We ran PBEsol ΔSCF on r2SCAN+rVV10 geometries on a surface Si atom (bonded to 3 Si, and to Hf of the adsorbate; 0.2 Å below the adsorbate-free surface's top heavy atom; one of 2 alike) beside intact adsorbed HfI4 on bare Si(100), with buckled dimers (p(2×2)) (coverage 0.85 per nm²) (remark: its lab check passed, but had no case like this) and found that its binding energy Eb of the silicon 2p3/2 level with respect to the vacuum level of the surface without adsorbates (calibrated to one measured line) is 103.68 eV and its silicon 2p3/2 core-electron binding energy shift (ΔCEBE) from the same level in the substrate is -0.66 eV.
We ran HSE06 ΔSCF on r2SCAN+rVV10 geometries on a surface Si atom (bonded to O and 2 C, and to Cl of the adsorbate; 1.4 Å below the adsorbate-free surface's top heavy atom) beside reacted BCl3 (split into CH3BCl2 (with CH3 from the slab, with no bond to the surface) and Cl (on Si)) on TMS-functionalized α-cristobalite SiO2(101) with 2.4 O-TMS and 2.4 OH per nm² (surface coverage 0.61 nm⁻²) (remark: its lab check passed, but had no case like this; one of several forms of this termination; other products may be lower) and found that its binding energy Eb of the silicon 2p3/2 level with respect to the vacuum level of the surface without adsorbates (calibrated to one measured line) is 106.71 eV and its silicon 2p3/2 core-electron binding energy shift (ΔCEBE) from the same level in the substrate is -1.16 eV.
We ran HSE06 ΔSCF on r2SCAN+rVV10 geometries on a surface Si atom (bonded to 3 N, and to N of the adsorbate; 0.2 Å below the adsorbate-free surface's top heavy atom) beside intact adsorbed SiMe3(NMe2) on clean β-Si3N4(0001) surface (surface coverage 0.67 nm⁻²) (remark: its lab check passed, but had no case like this; the surface is metastable, as it has a lower form; at best metastable, as a reacted form is lower) and found that its binding energy Eb of the silicon 2p3/2 level with respect to the vacuum level of the surface without adsorbates (calibrated to one measured line) is 106.96 eV and its silicon 2p3/2 core-electron binding energy shift (ΔCEBE) from the same level in the substrate is 0.15 eV.
We ran RPBE ΔSCF on r2SCAN+rVV10 geometries on a Si atom (bonded to 3 H, and to 2 Ni and Si of the surface) of intact adsorbed SiH3 on bare NiSi (010) substrate (Pnma axes, b < a, c) (surface coverage 0.89 nm⁻²) (remark: its lab check passed, but had no case like this; the thin slab distorts; the surface is metastable, as it has a lower form; at best metastable, as a reacted form is lower) and found that its binding energy of the Si 2p3/2 photoemission line (zero at the Fermi level, calibrated using one measured line) is 100.15 eV and its silicon 2p3/2 core-electron binding energy shift (ΔCEBE) from the same level in the substrate is 0.47 eV.